Simulation summary

| Compound | Symmetry | Method | Result |
|---|---|---|---|
| monoclinic Ac₂HoRb₃Te₆ | No. 12 | r2SCAN+rVV10 shifted to the HSE06 gap | refractive index along c* at a wavelength of 589 nm 2.45; refractive index along the b axis at 589 nm 2.65; refractive index n along [100] at λ = 589 nm 2.65 |
| triclinic C₁₁H₈IN₃O₂ | No. 2 | r2SCAN+rVV10 shifted to the HSE06 gap | index of refraction at 589 nm for light polarized 37° from the c-axis 1.56; refractive index at 589 nm in a direction 44° from the a axis 1.87; refractive index at 589 nm in a direction 51° from the a axis 2.15 |
| monoclinic F₇SmZr | No. 14 | r2SCAN shifted to the HSE06 gap | index of refraction at 589 nm for light polarized 5° from the c-axis 1.49; refractive index along the b axis at 589 nm 1.49; n(589 nm) nearly ⊥ bc 1.50 |
| tetragonal As₂CaCdCs₂ | No. 115 | r2SCAN+rVV10 shifted to the HSE06 gap | n(E ⊥ c) at 589 nm 3.20; refractive index along the c axis at 589 nm 3.12 |
| tetragonal As₂Cd₂CsK | No. 99 | r2SCAN+rVV10 shifted to the HSE06 gap | n(E ⊥ c) at 589 nm 3.48; refractive index along the c axis at 589 nm 3.38 |
| CePI | C2/m | r2SCAN+rVV10 shifted to the HSE06 gap | refractive index along c* at a wavelength of 589 nm 2.61; index of refraction at 13° to the b-axis for a wavelength of 589 nm 3.54; refractive index at 589 nm in a direction 13° from the a axis 3.67 |
| hexagonal S₂Se₂VW | No. 187 | r2SCAN+rVV10 shifted to the HSE06 gap | n(E ⊥ c) at 589 nm 4.36; refractive index along the c axis at 589 nm 3.42 |
| triclinic C₂₀H₁₃Cl₂N₃ | No. 2 | r2SCAN+rVV10 shifted to the HSE06 gap | index of refraction at 57° to the b-axis for a wavelength of 589 nm 1.65; index of refraction at 46° to the b-axis for a wavelength of 589 nm 1.97; index of refraction at 589 nm for light polarized 38° from the c-axis 2.14 |
| orthorhombic Rb₃Te₂Tl | No. 72 | r2SCAN+rVV10 shifted to the HSE06 gap | refractive index n along [100] at λ = 589 nm 2.60; refractive index along the b axis at 589 nm 2.80; refractive index along the c axis at 589 nm 2.77 |
| KLi2YCl6 | R3 | r2SCAN+rVV10 shifted to the HSE06 gap | n(E ⊥ c) at 589 nm 1.72; refractive index along the c axis at 589 nm 1.71 |
| tetragonal Cl₄KMgRb | No. 107 | r2SCAN+rVV10 shifted to the HSE06 gap | n(E ⊥ c) at 589 nm 1.63; refractive index along the c axis at 589 nm 1.64 |
| orthorhombic BiCa₂MgSb | No. 36 | r2SCAN+rVV10 shifted to the HSE06 gap | refractive index n along [100] at λ = 589 nm 4.08; refractive index along the b axis at 589 nm 4.27; refractive index along the c axis at 589 nm 3.94 |
| tetragonal Cd₃O₅Si | No. 129 | r2SCAN shifted to the HSE06 gap | n(E ⊥ c) at 589 nm 1.99; refractive index along the c axis at 589 nm 1.98 |
| rhombohedral Ce₃Li₃PaSe₈ | No. 166 | r2SCAN+rVV10 shifted to the HSE06 gap | n(E ⊥ c) at 589 nm 2.58; refractive index along the c axis at 589 nm 2.44 |
| orthorhombic AsMnO₄ | No. 62 | r2SCAN+U shifted to the HSE06 gap | refractive index n along [100] at λ = 589 nm 2.05; refractive index along the b axis at 589 nm 2.05; refractive index along the c axis at 589 nm 1.93 |
| C9H7FO4 | P-1 | r2SCAN+rVV10 shifted to the HSE06 gap | index of refraction at 33° to the b-axis for a wavelength of 589 nm 1.47; index of refraction at 589 nm for light polarized 32° from the c-axis 1.87; refractive index at 589 nm in a direction 44° from the a axis 1.99 |
| orthorhombic CdCsCuS₂ | No. 67 | r2SCAN+rVV10 shifted to the HSE06 gap | refractive index n along [100] at λ = 589 nm 2.27; refractive index along the b axis at 589 nm 2.21; refractive index along the c axis at 589 nm 2.27 |
| FeHfBr6 | C2/c | r2SCAN+U+rVV10 shifted to the HSE06 gap | index of refraction at 589 nm for light polarized 16° from the c-axis 2.10; refractive index at 589 nm in a direction 16° from the a axis 2.15; refractive index along the b axis at 589 nm 2.16 |
| LaCoF5 | C2/c | r2SCAN+U shifted to the HSE06 gap | refractive index along the b axis at 589 nm 1.49; refractive index along the c axis at 589 nm 1.49; n(589 nm) for E ⊥ bc 1.52 |
| monoclinic AcK₃Np₂Te₆ | No. 12 | r2SCAN+rVV10 shifted to the HSE06 gap | principal refractive index at 589 nm (axis nearly normal to the ab plane) 2.45; refractive index at 589 nm in a direction 5° from the a axis 2.81; refractive index along the b axis at 589 nm 3.21 |
| Ba2BePuS5 | Cmc21 | r2SCAN+rVV10 shifted to the HSE06 gap | refractive index n along [100] at λ = 589 nm 2.63; refractive index along the b axis at 589 nm 2.61; refractive index along the c axis at 589 nm 2.40 |
| WMoTe2Se2 | P3m1 | r2SCAN+rVV10 shifted to the HSE06 gap | n(E ⊥ c) at 589 nm 4.59; refractive index along the c axis at 589 nm 3.72 |
| triclinic C₄H₄O₃N₂ | No. 2 | r2SCAN+rVV10 shifted to the HSE06 gap | index of refraction at 589 nm for light polarized 38° from the c-axis 1.48; index of refraction at 46° to the b-axis for a wavelength of 589 nm 1.90; index of refraction at 44° to the b-axis for a wavelength of 589 nm 2.19 |
| monoclinic IrK₃Rh₂Se₆ | No. 12 | r2SCAN shifted to the HSE06 gap | refractive index along c* at a wavelength of 589 nm 3.14; refractive index along the b axis at 589 nm 4.24; refractive index n along [100] at λ = 589 nm 4.27 |
| tetragonal CrH₅Rb₂ | No. 123 | r2SCAN shifted to the HSE06 gap | n(E ⊥ c) at 589 nm 1.68; refractive index along the c axis at 589 nm 1.70 |
| triclinic B₁₇H₁₇S₂ | No. 2 | r2SCAN+rVV10 shifted to the HSE06 gap | index of refraction at 589 nm for light polarized 27° from the c-axis 1.94; refractive index at 589 nm in a direction 18° from the a axis 1.97; index of refraction at 589 nm for light polarized almost perpendicular to the ac-plane 2.07 |
| YCrNpO6 | P-31c | r2SCAN shifted to the HSE06 gap | n(E ⊥ c) at 589 nm 2.39; refractive index along the c axis at 589 nm 2.09 |
| orthorhombic BiK₃P₂S₈ | No. 19 | r2SCAN+rVV10 shifted to the HSE06 gap | refractive index n along [100] at λ = 589 nm 2.35; refractive index along the b axis at 589 nm 2.31; refractive index along the c axis at 589 nm 2.40 |
| rhombohedral F₆PbTi | No. 166 | r2SCAN shifted to the HSE06 gap | n(E ⊥ c) at 589 nm 1.76; refractive index along the c axis at 589 nm 1.80 |
| Cs3Zr2I9 | P63/mmc | r2SCAN+rVV10 shifted to the HSE06 gap | n(E ⊥ c) at 589 nm 2.09; refractive index along the c axis at 589 nm 2.47 |
| rhombohedral Co₂CsF₉Ra₂ | No. 160 | r2SCAN+U shifted to the HSE06 gap | n(E ⊥ c) at 589 nm 1.61; refractive index along the c axis at 589 nm 1.60 |
| rhombohedral At₂SnY₂ | No. 166 | r2SCAN+rVV10 shifted to the HSE06 gap | n(E ⊥ c) at 589 nm 1.72; refractive index along the c axis at 589 nm 3.42 |